Simulation summary

1. amorphous indium-gallium oxide (1:5 In:Ga), O atom (bonded to 3 Ga; 3.23 Å from the defect) at an O vacancy holding one H (charge +1; as H on metal; the missing O was bonded to 1 In and 2 Ga; nearest metals Ga at 1.9 Å, Ga at 2.1 Å, In at 2.2 Å, Ga at 3.6 Å and Ga at 3.6 Å): HSE06 on r²SCAN geometries (remark: such values missed their lab check; a learned potential made the glass) ¹⁷O C_Q 5.44 MHz
2. amorphous gallium-zinc oxide (2:1 Ga:Zn), O atom (bonded to 2 Ga and 2 Zn; 3.49 Å from the defect) at an O vacancy holding two H (charge +2; as one H on metal and a hydroxyl; the missing O was bonded to 2 Ga and 2 Zn; nearest metals Ga at 1.7 Å, Ga at 2.3 Å, Zn at 2.4 Å, Zn at 2.5 Å and Ga at 3.5 Å): HSE06 on r²SCAN geometries (remark: such values missed their lab check; a learned potential made the glass) ¹⁷O C_Q 3.66 MHz
3. In-Ga-Zn oxide (amorphous, 2:3:1 metal atomic ratio), O atom (bonded to 3 In and 1 Ga; 2.66 Å from the defect) at an O vacancy with one H 4.2 Å away (charge -1; as H on metal; the missing O was bonded to 2 In and 2 Ga; the metals nearest to the vacant site are In at 1.6 Å, Zn at 1.8 Å, Ga at 1.9 Å, Ga at 3.1 Å and Ga at 3.6 Å): LAK on r²SCAN geometries (remark: such values missed their lab check; a learned potential made the glass; it may ionize in a larger cell; metals trap two of the electrons, and in HSE06 such forms are almost never as stable as charge +1) ¹⁷O C_Q -1.28 MHz
4. In-Ga-Zn oxide (amorphous, 10:1:1 metal atomic ratio), O atom (bonded to 2 In, 1 Ga and 1 Zn; 3.16 Å from the defect) at an O vacancy (charge 0; the missing O was bonded to 2 In and 1 Ga; nearest metals In at 1.7 Å, Ga at 1.8 Å, In at 2.6 Å, Zn at 3.7 Å and Ga at 3.8 Å): HSE06 on r²SCAN geometries (remark: such values missed their lab check; a learned potential made the glass) ¹⁷O C_Q -2.86 MHz
5. amorphous Ga-Zn oxide (Ga:Zn = 1:1), O atom (bonded to 3 Ga; 3.05 Å from the defect) at an O vacancy holding one H (charge +1; as H on metal; the missing O was bonded to 3 Ga; nearest metals Ga at 1.9 Å, Ga at 2.4 Å, Ga at 2.8 Å, Zn at 2.9 Å and Zn at 3.4 Å): r2SCAN (remark: such values missed their lab check; a learned potential made the glass) ¹⁷O C_Q 5.16 MHz, η_Q 0.55
6. amorphous In-Ga-Zn oxide (In:Ga:Zn = 4:1:1), O atom (bonded to 4 In; 2.89 Å from the defect) at interstitial H (charge -1; as a hydroxyl; nearest metals Ga at 2.4 Å, In at 2.7 Å, In at 2.7 Å, In at 2.9 Å and In at 3.1 Å): HSE06 on r²SCAN geometries (remark: such values missed their lab check; a learned potential made the glass; metals trap two of the electrons, and in HSE06 such forms are almost never as stable as charge +1; includes a lasting rearrangement of the glass) ¹⁷O C_Q -2.71 MHz
7. amorphous indium-zinc oxide (1:3 In:Zn), O atom (bonded to 4 Zn; 3.17 Å from the defect) at an O vacancy holding one H (charge -1; as H on metal; the missing O was bonded to 3 In and 1 Zn; nearest metals Zn at 1.8 Å, In at 1.9 Å, Zn at 2.0 Å, In at 2.8 Å and In at 3.7 Å): r2SCAN (remark: such values missed their lab check; a learned potential made the glass; it may ionize in a larger cell; metals trap two of the electrons, and in HSE06 such forms are almost never as stable as charge +1; includes a lasting rearrangement of the glass) ¹⁷O C_Q 1.82 MHz, η_Q 0.43
8. amorphous gallium-zinc oxide (5:1 Ga:Zn), O atom (bonded to 3 Ga and 1 Zn; 3.34 Å from the defect) at an O vacancy holding two H (charge 0; as two H on metals; the missing O was bonded to 3 Ga; nearest metals Ga at 1.7 Å, Ga at 1.9 Å, Ga at 2.1 Å, Zn at 2.9 Å and Ga at 3.0 Å): LAK on r²SCAN geometries (remark: such values missed their lab check; a learned potential made the glass) ¹⁷O C_Q 2.79 MHz
9. amorphous indium-zinc oxide (2:1 In:Zn), O atom (bonded to 3 In and 1 Zn; 3.97 Å from the defect) at an O vacancy holding one H (charge -1; as H on metal; the missing O was bonded to 3 In; nearest metals In at 1.7 Å, In at 1.9 Å, In at 2.2 Å, In at 3.3 Å and In at 3.7 Å): LAK on r²SCAN geometries (remark: such values missed their lab check; a learned potential made the glass; it may ionize in a larger cell; metals trap two of the electrons, and in HSE06 such forms are almost never as stable as charge +1; the sign means little, as η is near 1) ¹⁷O C_Q -3.27 MHz
10. In-Ga-Zn oxide (amorphous, 1:4:1 metal atomic ratio), O atom (bonded to 3 Ga; 3.78 Å from the defect) at an O vacancy holding one H (charge -1; as H on metal; the missing O was bonded to 1 In and 2 Ga; nearest metals Ga at 1.8 Å, Ga at 2.0 Å, In at 2.5 Å, Zn at 3.3 Å and Ga at 3.4 Å): HSE06 on r²SCAN geometries (remark: such values missed their lab check; a learned potential made the glass; it may ionize in a larger cell; metals trap two of the electrons, and in HSE06 such forms are almost never as stable as charge +1) ¹⁷O C_Q 5.22 MHz
11. low-density a-InGaZnO4 model with ρ = 4.75 g·cm⁻³, O atom (bonded to 1 In, 2 Ga and 1 Zn; to 1 In and 2 Ga without the defect; 2.68 Å from the defect) at an O vacancy (charge +2; the missing O was bonded to 2 Ga and 2 Zn; nearest metals Ga at 1.7 Å, Zn at 2.1 Å, Ga at 2.5 Å, Zn at 2.7 Å and Ga at 3.1 Å): LAK on r²SCAN geometries (remark: such values missed their lab check; a learned potential made the glass; includes a lasting rearrangement of the glass) ¹⁷O C_Q 4.69 MHz
12. amorphous In-Zn oxide (In:Zn = 1:2), O atom (bonded to 1 In and 3 Zn; 3.18 Å from the defect) (the higher in coupling of 2 such) at an O vacancy holding one H (charge -1; as H on metal; the missing O was bonded to 3 In and 2 Zn; nearest metals In at 1.8 Å, Zn at 2.1 Å, In at 2.3 Å, In at 2.8 Å and Zn at 2.9 Å): r2SCAN (remark: such values missed their lab check; a learned potential made the glass; it may ionize in a larger cell; metals trap two of the electrons, and in HSE06 such forms are almost never as stable as charge +1) ¹⁷O C_Q 2.15 MHz, η_Q 0.52